| crystal | space group | system | theory | remark | result |
|---|---|---|---|---|---|
| ordered Zr$_{0.5}$Ti$_{0.5}$Se$_{2}$ | P$\bar{3}$m1 | - | PBE+D3(BJ) | - | bulk modulus 39 GPa |
| Bi$_{2}$Te$_{3}$ | - | 2D sheet, two layers, turned 180°, Te over Te | DFT-LDA | - | electron affinity 4.6 eV |
| PtSe$_{2}$ | - | 2D sheet, two layers, turned 180°, Se over a deeper Se | PBE+D3(BJ) | - | lattice constant a 3.718 Å; mean distance to the nearest neighbour 2.517 Å; height between the outermost atoms 7.924 Å; spacing of the two layers' centres 5.287 Å |
| Co$_{6}$NiPd | Pmn2$_{1}$ | 2 + 2 superlattice | DFT (PBEsol) | - | density of states within about 0.4 eV of the Fermi level 0.983 states/eV per atom; spin polarisation near the Fermi level -64.51 %; largest spin moment on one atom 1.723 μB |
| Bi$_{2}$ScAlO$_{6}$ | R3 | 1 + 1 superlattice | SevenNet-0 (machine-learned potential) | - | formation energy -2.3 eV per atom |
| Ni2MnFe | P-6m2 | 1 + 1 superlattice | WC | doubtful: it includes the strain energy of another functional's geometry | formation energy 0.0 eV per atom |
| WS$_{2}$ | - | 2D sheet, two layers, turned 180°, S over S | SCAN | - | computed smallest direct gap 1.979 eV |
| V$_{3}$Mn$_{3}$Pb$_{2}$ | P$\bar{6}$m2 | - | r2SCAN meta-GGA | doubtful | density of states within about 0.4 eV of the Fermi level 0.783 states/eV per atom; spin polarisation near the Fermi level 9.04 %; largest spin moment on one atom 1.961 μB |